Simulation summary

Compound & Space group & Case & Theory & Result \\
\hline
Ga$_3$Al$_2$PAs$_4$ & #160 & uniaxial strain ε = -1.6% along [11$\bar{2}$0] & PET-OMat-S+D3(BJ) (machine-learned potential) & lowest optical phonon at the zone centre (negative if imaginary) 42.88 cm⁻¹ \\
Cu2O & Fm-3m & - & HSE06 & lowest optical phonon at the zone centre (negative if imaginary) -347.0 cm⁻¹ \\
Na4RaP2 & R-3m & -3% uniaxial strain along [1-100] & PBEsol & lowest optical phonon at the zone centre (negative if imaginary) 52.65 cm⁻¹ \\
Cd$_5$HgSSe$_5$ & #146 & - & PBEsol & lowest optical phonon at the zone centre (negative if imaginary) 29.30 cm⁻¹ \\
CuAgIn$_2$S$_4$ & #82 & - & r²SCAN & lowest optical phonon at the zone centre (negative if imaginary) 47.61 cm⁻¹ \\
SrNiZnAl$_2$ & #107 & - & HSE06 & lowest optical phonon at the zone centre (negative if imaginary) 111.9 cm⁻¹ \\
Ga4Sn2TeS & I-4 & - & r²SCAN & lowest optical phonon at the zone centre (negative if imaginary) 55.75 cm⁻¹ \\
ordered Sn$_{0.125}$Ge$_{0.25}$Si$_{0.625}$ & #25 & (100) biaxial strain, ε = -2.4% & PBEsol & lowest optical phonon at the zone centre (negative if imaginary) 61.73 cm⁻¹ \\
Ga3Al2AsSb4 & Imm2 & - & PBEsol & lowest optical phonon at the zone centre (negative if imaginary) 44.37 cm⁻¹ \\
Hg$_4$CdSeTe$_4$ & #160 & - & Stillinger-Weber (force field) & lowest optical phonon at the zone centre (negative if imaginary) 23.49 cm⁻¹ \\
SbSeCl & #12 & (100) biaxial strain, ε = +1% & rVV10 & lowest optical phonon at the zone centre (negative if imaginary) 43.43 cm⁻¹ \\
CdB2O4 & Cccm & +0.8% uniaxial strain along [100] & r²SCAN & lowest optical phonon at the zone centre (negative if imaginary) 47.72 cm⁻¹; mean electronic relative permittivity 3.257; long-wavelength refractive index (mean over directions) 1.805 \\
Nb$_5$Mo$_3$ & #65 & - & SevenNet-0 (machine-learned potential) & lowest optical phonon at the zone centre (negative if imaginary) 71.01 cm⁻¹ \\
WP & #109 & - & HSE06 & lowest optical phonon at the zone centre (negative if imaginary) 118.2 cm⁻¹ \\
MgCuZn$_2$ & #123 & - & PBEsol & lowest optical phonon at the zone centre (negative if imaginary) 129.3 cm⁻¹ \\
Au$_3$Zn & #194 & - & PBEsol & lowest optical phonon at the zone centre (negative if imaginary) 15.82 cm⁻¹; resistivity from phonons at 300 K (in the basal plane) 11.50 μΩ cm; resistivity from phonons at 300 K (along c) 6.386 μΩ cm; electron-phonon coupling constant λ 0.434; electrons' mean free path at 300 K 11.48 nm \\